DFT results

1. gaseous bis(pentamethylcyclopentadienyl)strontium (Sr(C5Me5)2), C atom (bonded to 3 H and C; one of 10 alike), isolated-molecule calculation: PBEsol ΔSCF on r²SCAN+rVV10 geometries (remark: its lab check passed, but lacked some of these elements) C 1s binding energy (referenced to the vacuum level, calibrated to one measured line) 290.17 eV, C 1s XPS peak shift in binding energy, referenced to C with 4 bonded H neighbours in CH₄ vapour -0.67 eV
2. a-InGaZnO (In:Ga:Zn = 3:1:2), O atom (bonded to 3 In and 1 Zn at 2.07 to 2.30 Å), defect-free, melt-quenched sample 3: r2SCAN (remark: such values missed their lab check; a learned potential made the glass; the sign means little, as η is near 1) ¹⁷O quadrupole coupling constant (C_Q) -2.33 MHz, asymmetry η_Q of the quadrupole coupling tensor 0.91
3. additional CO on Mo(110) already covered with 8.9 CO/nm², supercell area of 1.12 nm²: optB88-vdW//rev-vdW-DF2 (remark: the same calculation in rev-vdW-DF2 missed its lab check on clean surfaces) E_ads (negative if bound) -1.67 eV, adsorption energy difference from the bare surface (positive if weaker) 0.24 eV
4. Si(001)-2×1 with adsorbed H on all spectator sites, band of the Si-Cl stretch of Cl bonded to Si (one mode per cell) at the reacting site after the step SiH2Cl2(g) → SiH2Cl* + Cl* (at neighbouring atoms of two dimers in one row (bare Ge and bare Ge)), 2.4 nm² surface cell: PBEsol (remark: the product may have lower forms) wave number (harmonic) 539 cm-1
5. InGaZnO₄ (amorphous, low density, 5.24 g/cm³), O atom (bonded to 1 In and 3 Zn; 3.32 Å from the defect) at interstitial H (charge -1; as H on metal; nearest metals Zn at 1.8 Å, In at 1.9 Å, In at 2.8 Å, Ga at 2.8 Å and In at 3.1 Å): HSE06 on r²SCAN geometries (remark: such values missed their lab check; a learned potential made the glass; usually not the lowest form at this charge) ¹⁷O quadrupole coupling constant (C_Q) 2.61 MHz
6. non-defect Hf-O bond near the interface of a-InGa₃Zn₂O₈ covered by a-HfO₂, 1.6 Å into the amorphous HfO2 from interface 2, total charge 0, reaction: Hf-O + HF → Hf-F + H-O: r2SCAN (remark: one path at one site in one model; the start was held apart, and is no minimum; not checked against measurements) IS energy referenced to the separated reactants, neutral site and gas-phase HF 0.60 eV
7. wurtzite-phase Al₀.₆₇Sc₀.₃₃N(0001) layer between two platinum (111) contacts held at the same potential, 8 cation planes thick, ordered alloy with zigzag chains of the rarer cation, fcc Pt strained to fit the film, abrupt single-domain model, with Al in place of all the outermost cations at its top interface, polarized toward the top interface, planes counted from the interface that the polarization points away from: r²SCAN+rVV10 (remark: not checked against measurements) layer-averaged cation Bader charge (cation layer 1) 2.23 e, layer-averaged cation Bader charge (cation layer 2) 2.23 e, layer-averaged cation Bader charge (cation layer 3) 2.23 e, layer-averaged cation Bader charge (cation layer 4) 2.23 e, layer-averaged cation Bader charge (cation layer 5) 2.23 e, layer-averaged cation Bader charge (cation layer 6) 2.23 e
8. methyl-functionalized amorphous SiO₂ (model of SiOCH) with 2.8 Si-CH₃/nm² and 1.4 OH/nm², tetrakis(dimethylamido)zirconium adsorbed, surface cell area 1.45 nm²: r²SCAN+rVV10 (remark: one patch of a glass that a learned potential made; the slab may have a lower form) adsorption-induced dipole moment per cell, positive if its positive end points away from the surface 0.38 e Å, zero-point correction to the adsorption energy, ΔE_ZPE 0.17 eV, entropy of adsorption in the harmonic approximation at 250 °C and 1 bar -274 J/(mol K)